Simulation summary

Q: What does DFT-HSE06 give for orthorhombic Bi₅Br₄I₄O₈Y₃ [Cmm2]?
A: The calculated energy band gap is 3.1 eV.

Task: estimate the DD-r2SCANH with spin-orbit coupling result for Sr3PbSe4 [Cmcm].
Answer: calculated energy band gap 1.0 eV

Task: estimate the DFT-r2SCAN result for KSr2PbCuO4 [P-1].
Answer: bulk modulus 59 GPa

Task: estimate the DFT-HSE06 result for monoclinic As₃BiCa₄Sr₁₂Te₁₀ [Pm].
Answer: calculated Eg^dir 0.73 eV and calculated electronic band gap Eg with SOC included 0.49 eV

Q: What does DFT-r2SCAN give for tetragonal Bi₈Mn₁₆Ni₃Zn [P422]?
A: The calculated energy band gap is 0.0 eV.

Q: What does r2SCAN+rVV10 give for orthorhombic BiF₆In [Pmc2₁]?
A: The magnetic moment per atom is 0.0 μ_B/atom.

Task: estimate the DFT-r2SCAN result for tetragonal Nb₄Pt₃Ru [I4/mmm].
Answer: shear modulus of elasticity 107 GPa and E 281 GPa

Task: estimate the DFT-HSE06 result for rhombohedral AuCu₃S₂ [R3̄m].
Answer: volume 22 Å3/atom